First-principles data

monoclinic ordered Sc2S0.5Se2.5 in C2/m, +2.4% uniaxial deformation along [100] by DFT (r2SCAN) → first-shell Sc bond distance (max.) 2.877 Å, average lateral strain -0.619 %
orthorhombic Sc2IrAgAl4 intermetallic in Amm2, -1.5% (010) biaxial strain by DFT (r2SCAN) → first-shell Sc bond distance (max.) 3.275 Å, out-of-plane strain normal to (010) 1.204 %
orthorhombic ScZr2In3 intermetallic in Cmmm, -2.4% (010) biaxial strain by DFT (r2SCAN) → first-shell Sc bond distance (max.) 3.164 Å, out-of-plane strain normal to (010) 2.215 %
monoclinic scandium tantalum cobalt silicide ScTaCoSi2 in C2/m, +2% (010) biaxial strain by DFT (r2SCAN) → first-shell Sc bond distance (max.) 3.445 Å, out-of-plane strain normal to (010) -1.875 %
ScGe2 in Cmcm, -0.8% biaxial strain in the (001) plane by DFT (r2SCAN) → first-shell Sc bond distance (max.) 3.050 Å, out-of-plane strain normal to (001) 0.450 %
orthorhombic barium scandium copper selenide BaScCuSe3 in Cmcm, -3% uniaxial deformation along [100] by DFT (r2SCAN) → first-shell Sc bond distance (max.) 2.744 Å, average lateral strain 0.750 %
Sc6TeSe in Amm2, +2% biaxial strain in the (001) plane by DFT (r2SCAN) → first-shell Sc bond distance (max.) 3.426 Å, out-of-plane strain normal to (001) -1.280 %
LaScAl2O6 in Imm2, -0.8% biaxial strain in the (001) plane by DFT (r2SCAN) → first-shell Sc bond distance (max.) 2.177 Å, out-of-plane strain normal to (001) 0.464 %
YScO3 in Pnma, +0.5% uniaxial strain along [100] by DFT (r2SCAN) → first-shell Sc bond distance (max.) 2.126 Å, average lateral strain -0.164 %
orthorhombic scandium selenide ScSe3 in Cmcm by r2SCAN+D3(BJ) → first-shell Sc bond distance (max.) 2.953 Å
orthorhombic Sc6IrCo5 intermetallic in Cmmm, +3% uniaxial deformation along [001] by DFT (PBEsol) → first-shell Sc bond distance (max.) 3.250 Å, average lateral strain -1.000 %
orthorhombic scandium copper oxide Sc3CuO in Cmcm, -1% uniaxial deformation along [100] by DFT (r2SCAN) → first-shell Sc bond distance (max.) 2.268 Å, average lateral strain 0.290 %
monoclinic yttrium scandium niobium carbide YScNb3C4 in Cm, +2.4% (001) biaxial strain by DFT (r2SCAN) → first-shell Sc bond distance (max.) 2.439 Å, out-of-plane strain normal to (001) -1.254 %
Sc2Te3 in Fddd, at 0.5 GPa by hybrid DFT (HSE06) → first-shell Sc bond distance (max.) 2.941 Å, relative change in volume ΔV/V0 -1.269 %
Zr3Sc3Rh4In6 in Amm2, at 8 GPa by DFT (r2SCAN) → first-shell Sc bond distance (max.) 3.235 Å, relative change in volume ΔV/V0 -6.034 %
ScFeC2 in Amm2 by DFT (PBEsol) → first-shell Sc bond distance (max.) 2.814 Å
monoclinic ScSbSe3 in P21/m, -0.8% (001) biaxial strain by HSE06+D3 → first-shell Sc bond distance (max.) 2.804 Å, out-of-plane strain normal to (001) 0.614 %
orthorhombic scandium sulfide Sc2S3 in Fddd, under 1.5 GPa by hybrid DFT (HSE06) → first-shell Sc bond distance (max.) 2.589 Å, relative change in volume ΔV/V0 -2.342 %
orthorhombic ScNi2Pt2Au intermetallic in Imm2, +0.8% (001) biaxial strain by DFT (r2SCAN) → first-shell Sc bond distance (max.) 3.141 Å, out-of-plane strain normal to (001) -0.820 %
monoclinic scandium gallium aluminum nitride Sc3GaAl2N6 in Cm, +0.8% uniaxial deformation along [001] by DFT (r2SCAN) → first-shell Sc bond distance (max.) 2.476 Å, average lateral strain -0.181 %
orthorhombic Zn3Cu2PdSc2Hf in Amm2, +0.75% (001) biaxial strain by DFT (r2SCAN) → first-shell Sc bond distance (max.) 3.426 Å, out-of-plane strain normal to (001) -1.041 %
Sc6S2OSe6 in Imm2, -3.6% biaxial strain in the (001) plane by hybrid DFT (HSE06) → first-shell Sc bond distance (max.) 2.591 Å, out-of-plane strain normal to (001) 4.683 %
orthorhombic ScGeTe4 in Cmc21, under 1.5 GPa by r2SCAN+rVV10 → first-shell Sc bond distance (max.) 3.076 Å, relative change in volume ΔV/V0 -4.819 %
monoclinic yttrium scandium indium nitride Y6ScInN8 in P2/m, -1.5% (100) biaxial strain by DFT (r2SCAN) → first-shell Sc bond distance (max.) 2.381 Å, out-of-plane strain normal to (100) 0.990 %
Sc6CoNi in Pmmm by DFT (PBEsol) → first-shell Sc bond distance (max.) 3.305 Å
orthorhombic Sc3CoAg2 intermetallic in Cmmm, +1.2% (001) biaxial strain by DFT (r2SCAN) → first-shell Sc bond distance (max.) 3.571 Å, out-of-plane strain normal to (001) -1.437 %
orthorhombic GaScYLaC in Pmmm, +0.8% (001) biaxial strain by DFT (r2SCAN) → first-shell Sc bond distance (max.) 2.287 Å, out-of-plane strain normal to (001) -0.432 %
orthorhombic Sc4TeS2 in Cmcm, +1.5% (010) biaxial strain by DFT (r2SCAN) → first-shell Sc bond distance (max.) 2.609 Å, out-of-plane strain normal to (010) -1.809 %